Computed values

* Ta in No. 136, Pd diffusing interstitially: optB86b-vdW on r2SCAN geometries (remark: the same calculation in r2SCAN missed its lab check) highest transition-state energy, with the substitutional dopant as the zero of energy 4.38 eV
* W in Pm-3n, Ni migration by the interstitial mechanism: PBEsol on r2SCAN geometries (remark: the same calculation in r2SCAN missed its lab check) highest transition-state energy, with the substitutional dopant as the zero of energy 4.81 eV